Computed values

compound; symmetry; method; near-Fermi-level density of states (DOS, window half-width ≈ 0.4 eV) [states/eV per atom]; spin polarization near the Fermi level [%]; largest local magnetic moment (spin contribution) [Bohr magnetons]
monoclinic Co1 Ni2 Pt1 Rh4; Cm, No. 8; HSE06 hybrid DFT; 0.566; -20.13; 2.431